DFT results

Within MACE-MPA-0+D3(BJ) (machine-learned potential), a sheet of WSSe in P-3m1 (3 layers) is found to have a cleavage energy Ecl of 0.56 J/m2.
Within DFT-PBE, a sheet of Al5Ga3Te4Se4 (remark: doubtful) is found to have an electron affinity of 3.81 eV.
A (11-20)-oriented surface of Mg2AsI in R3m, No. 160 (11.0 Å thin film) was studied in PBE+D3(BJ), where its electron affinity equals 3.77 eV.
Within HSE06@PBE, the (11-20) surface of In3P2As in P3m1 (4.2 Å film) is found to have a calculated band-gap energy of 2.28 eV.